Simulation summary

crystal; case; theory; remark; result
otherwise Cl-terminated Si(001)-(2×1); reaction Si4H10(g) → Si2H5* + Si2H5* (dissociative adsorption) at the two atoms of one dimer (bare Si and bare Si), surface supercell of 2.36 nm²; transition-state theory on rev-vdW-DF2//r2SCAN+rVV10; "r2SCAN+rVV10 missed its lab check on barriers; a lower path may exist"; "log10 of the rate of crossing the barrier in s⁻¹ (from the gas at 1 Torr, per free site, 400 °C) 0.4; log10 of the rate of crossing the barrier in s⁻¹ (from the gas at 1 Torr, per free site, 600 °C) 0.3; log10 of the rate of crossing the barrier in s⁻¹ (from the gas at 1 Torr, per free site, 800 °C) 0.3; log10 of the rate of crossing the barrier in s⁻¹ (from the gas at 1 Torr, per free site, 1000 °C) 0.3; log10 of the rate constant of crossing the barrier in s⁻¹ (from the adsorbed state, 400 °C) 7.7; log10 of the rate constant of crossing the barrier in s⁻¹ (from the adsorbed state, 600 °C) 8.8"
Si0.5Ge0.5(100)-(2×1) with its dimer atoms each bearing one Cl; "etch step (*Ge)GeCl3 + Cl(g) → *Ge• + GeCl4(g) (Cl• breaking the last Ge-Ge back bond; once the site has reacted with 2 Cl2), Ge site with initial bonds d(Ge–Cl) = 2.17, 2.17 and 2.18 Å, d(Ge–Ge) = 2.57 Å, A_cell = 1.22 nm²"; transition-state theory on HSE06-D3(BJ)//r2SCAN+rVV10; "this method missed its lab check on barriers; a lower path may exist; includes the strain of a crowded layer; one random arrangement of the alloy; semilocal DFT tends to lower or remove radicals' barriers; without the halogen atom's spin-orbit coupling"; "log10 of the rate of crossing the barrier in s⁻¹ (from the gas at 1 Torr, per free site, 25 °C) 1.1; log10 of the rate of crossing the barrier in s⁻¹ (from the gas at 1 Torr, per free site, 250 °C) 2.4; log10 of the rate of crossing the barrier in s⁻¹ (from the gas at 1 Torr, per free site, 600 °C) 3.2"
amorphous SiO2 with a surface OH concentration of 4.1 × 10¹⁴ cm⁻²; etch step (*O)3SiF + COF2(g) → (*O)2SiF2 + *OCOF (COF2 breaking the Si-O back bond), central Si with r(Si–F) = 1.58 Å and r(Si–O) = 1.60, 1.61, 1.63 Å before reaction, scissile bond 1.63 Å, A_cell = 1.45 nm²; transition-state theory on RPBE//r2SCAN+rVV10; "r2SCAN+rVV10 missed its lab check on barriers; one patch of a glass that a learned potential made; one site of one small amorphous model; the reference surface relaxed to a lower form; the surface is metastable, as it has a lower form"; "log10 of the rate of crossing the barrier in s⁻¹ (from the gas at 1 Torr, per free site, 25 °C) -37.8; log10 of the rate of crossing the barrier in s⁻¹ (from the gas at 1 Torr, per free site, 250 °C) -21.4; log10 of the rate of crossing the barrier in s⁻¹ (from the gas at 1 Torr, per free site, 600 °C) -12.4"
otherwise H-covered Ge(001)-2×1; reaction SiH3Cl(g) → SiH3* + Cl* (dissociative adsorption) at the two atoms of one dimer (bare Ge and bare Ge), 2.56 nm² cell; transition-state theory on r2SCAN+rVV10; this method missed its lab check on barriers; "log10 of the rate of crossing the barrier in s⁻¹ (from the gas at 1 Torr, per free site, 300 °C) 1.5; log10 of the rate of crossing the barrier in s⁻¹ (from the gas at 1 Torr, per free site, 400 °C) 1.6; log10 of the rate of crossing the barrier in s⁻¹ (from the gas at 1 Torr, per free site, 500 °C) 1.7; log10 of the rate constant of crossing the barrier in s⁻¹ (from the adsorbed state, 300 °C) 8.7; log10 of the rate constant of crossing the barrier in s⁻¹ (from the adsorbed state, 400 °C) 9.2; log10 of the rate constant of crossing the barrier in s⁻¹ (from the adsorbed state, 500 °C) 9.5"